DFT results

Formula & System & Method & Remark & Segregation energy from its most stable form, off the lattice sites beside an empty Cu site, in bulk CuAl2 (negative if bound) [eV] \\
\hline
S on a Cu site at the metastable structure of the coincident-site interface of θ-CuAl2(001) (Al termination) with WC-type TaN(0001) (N termination) & substituting for Cu 2.2 Å from the interface plane, one solute atom per 1.08 nm², matched at 3:15 surface cells, rotated by 15°, TaN strained by 0.1% and -3.7% & r2SCAN & not checked against measurements; an idealized interface, with no sites tried inside the TaN; the clean interface may be only metastable; a lower structure may exist & -1.70 \\
Cl substituting for Cu at the (211) twin boundary in θ-CuAl2 & substituting for Cu 1.3 Å from the boundary plane, one solute atom per 0.74 nm² & r2SCAN & not checked against measurements; may depend strongly on the coverage & -0.24 \\